r2SCAN on HSE06 geometries gives a Ge(La) center in A-type La2O3 (charge -2, spin 1/2, about C1 symmetry, nucleus: La with 7 O at 2.33 to 3.15 Å, 3.71 Å from the atom with the most spin) (remark: this charge is never the stable one; the isotropic part lacks core polarization) an isotropic part of the ¹³⁹La hyperfine tensor of 15.5 MHz and a b(¹³⁹La) (A∥ = a_iso + 2b) of 4.18 MHz.